Calculated properties

gaseous iPrOH, name: isopropanol by ωB97M-V without VV10//ωB97X-D3(BJ) => dipole moment 1.64 D, rotationally averaged electronic polarisability in the static limit 6.78 Å3
gaseous RuH(C6H6)(OH) by ωB97X-D3(BJ) => dipole moment 3.64 D
gaseous NbBr2 by PBE0-D3(BJ) => dipole moment 0.51 D, orbital energy of the HOMO -6.46 eV, calculated E$_{gap}$ (HOMO-LUMO) 3.33 eV, zero-point vibrational correction 3.4 kJ/mol, absolute entropy at 298 K (standard state) 328 J/(mol K), harmonic vibrational frequency of the most intense IR band 324 cm^-1
two-atom system of uncharged Ne and Sr in free space, lowest state identified, negative values mean the strontium end is negative by scalar-relativistic r²SCAN => dipole moment at R = 0.2 Å -0.20 D, dipole moment at R = 0.25 Å 0.11 D, dipole moment at R = 0.3 Å 2.37 D, dipole moment at R = 0.35 Å 2.83 D, dipole moment at R = 0.4 Å 3.20 D, dipole moment at R = 0.45 Å 3.40 D
gaseous RuH(OSiH2OSiH2OH)(C2H5)Cp(CO) by ωB97X-D3(BJ) (remark: a species has a lower, rearranged form) => dipole moment 6.27 D
gaseous Ba(iPr-fmd)2, iPr-fmd: N,N'-diisopropylformamidinato by PBE0-D3(BJ) => dipole moment 2.76 D, orbital energy of the HOMO -5.34 eV, calculated E$_{gap}$ (HOMO-LUMO) 4.55 eV, zero-point vibrational correction 1127.3 kJ/mol, absolute entropy at 298 K (standard state) 716 J/(mol K), harmonic vibrational frequency of the most intense IR band 1625 cm^-1
gaseous FeCl(CO), name: carbonylchloroiron by ωB97M-V without VV10//ωB97X-D3(BJ) => dipole moment 3.39 D
gaseous Hf(OSiH2OSiH2OCH3)(MeCp)2(CH3) by ωB97X-D3(BJ) => dipole moment 2.58 D
gaseous SbH2(OEt), name: ethoxodihydridoantimony by ωB97M-V without VV10//ωB97X-D3(BJ) => dipole moment 1.02 D
gaseous GaC4H13N2, the monomer of Ga2(C2H7N2)2(Me)4 (C2H7N2 has SMILES CN(C)[NH-]), from the crystal with space group P-1, 1 formula unit per primitive cell by rev-vdW-DF2 => dipole moment 0.48 D, lowest harmonic frequency 30 cm^-1
gaseous [Mg(NEtMe)2]2 by PBE0-D3(BJ) => dipole moment 0.01 D, orbital energy of the HOMO -5.02 eV, calculated E$_{gap}$ (HOMO-LUMO) 4.63 eV, zero-point vibrational correction 1154.4 kJ/mol, absolute entropy at 298 K (standard state) 731 J/(mol K), harmonic vibrational frequency of the most intense IR band 2921 cm^-1
gaseous PMe2(tBu) by PBE0-D3(BJ) => dipole moment 1.27 D, orbital energy of the HOMO -6.19 eV, calculated E$_{gap}$ (HOMO-LUMO) 5.99 eV, zero-point vibrational correction 518.2 kJ/mol, absolute entropy at 298 K (standard state) 402 J/(mol K), harmonic vibrational frequency of the most intense IR band 3034 cm^-1
two-atom system of uncharged Ne and Ta in free space, lowest state identified, negative values mean the tantalum end is negative by scalar-relativistic r²SCAN => dipole moment at R = 1.2 Å -2.10 D, dipole moment at R = 1.3 Å -3.01 D, dipole moment at R = 1.4 Å -2.63 D, dipole moment at R = 1.5 Å -2.44 D, dipole moment at R = 1.6 Å -2.40 D, dipole moment at R = 1.8 Å -2.14 D
gaseous Si(OH) by PBE0-D3(BJ) => dipole moment 1.44 D, orbital energy of the HOMO -4.70 eV, calculated E$_{gap}$ (HOMO-LUMO) 2.49 eV, zero-point vibrational correction 33.0 kJ/mol, absolute entropy at 298 K (standard state) 239 J/(mol K), harmonic vibrational frequency of the most intense IR band 764 cm^-1
gaseous GeCl3(NC4H8), name: trichloro(pyrrolidino)germane by ωB97M-V without VV10//ωB97X-D3(BJ) => dipole moment 2.95 D
gaseous SiF4(PMe3) by PBE0-D3(BJ) => dipole moment 7.03 D, orbital energy of the HOMO -7.80 eV, calculated E$_{gap}$ (HOMO-LUMO) 7.27 eV, zero-point vibrational correction 332.3 kJ/mol, absolute entropy at 298 K (standard state) 452 J/(mol K), harmonic vibrational frequency of the most intense IR band 850 cm^-1
gaseous GeCl3(acac), acac: acetylacetonato by PBE0-D3(BJ) => dipole moment 7.26 D, orbital energy of the HOMO -7.91 eV, calculated E$_{gap}$ (HOMO-LUMO) 5.46 eV, zero-point vibrational correction 309.0 kJ/mol, absolute entropy at 298 K (standard state) 500 J/(mol K), harmonic vibrational frequency of the most intense IR band 1587 cm^-1
gaseous RhBr2 by PBE0-D3(BJ) => dipole moment 0.00 D, orbital energy of the HOMO -8.11 eV, calculated E$_{gap}$ (HOMO-LUMO) 3.36 eV, zero-point vibrational correction 3.8 kJ/mol, absolute entropy at 298 K (standard state) 314 J/(mol K), harmonic vibrational frequency of the most intense IR band 330 cm^-1
gaseous cyclohexene by ωB97M-V without VV10//ωB97X-D3(BJ) => dipole moment 0.35 D, rotationally averaged electronic polarisability in the static limit 10.6 Å3
two-atom system of uncharged B and Au in free space, lowest state identified, negative values mean the gold end is negative by scalar-relativistic r²SCAN => dipole moment at R = 0.5 Å -0.92 D, dipole moment at R = 0.6 Å -0.98 D, dipole moment at R = 0.7 Å -3.35 D, dipole moment at R = 0.8 Å -2.03 D, dipole moment at R = 0.9 Å -1.20 D, dipole moment at R = 1 Å -0.55 D
two-atom system of uncharged Te and Ir in free space, lowest state identified, negative values mean the iridium end is negative by scalar-relativistic r²SCAN => dipole moment at R = 1.5 Å -0.44 D, dipole moment at R = 1.6 Å -0.27 D, dipole moment at R = 1.8 Å -0.18 D, dipole moment at R = 2 Å 0.91 D, dipole moment at R = 2.2 Å 0.99 D
two-atom system of uncharged He and Kr in free space, lowest state identified, negative values mean the krypton end is negative by scalar-relativistic r²SCAN => dipole moment at R = 1.3 Å -1.59 D, dipole moment at R = 1.4 Å -1.27 D, dipole moment at R = 1.5 Å -1.02 D, dipole moment at R = 1.6 Å -0.83 D, dipole moment at R = 1.8 Å -0.56 D, dipole moment at R = 2 Å -0.38 D
gaseous W(CO)5(PMe3) by PBE0-D3(BJ) => dipole moment 5.88 D, orbital energy of the HOMO -6.38 eV, calculated E$_{gap}$ (HOMO-LUMO) 4.94 eV, zero-point vibrational correction 411.4 kJ/mol, absolute entropy at 298 K (standard state) 599 J/(mol K), harmonic vibrational frequency of the most intense IR band 2045 cm^-1
two-atom system of uncharged Kr and Os in free space, lowest state identified, negative values mean the osmium end is negative by scalar-relativistic r²SCAN => dipole moment at R = 2.4 Å -3.03 D, dipole moment at R = 2.6 Å -2.53 D, dipole moment at R = 2.8 Å -2.03 D, dipole moment at R = 3 Å -1.56 D, dipole moment at R = 3.25 Å -1.07 D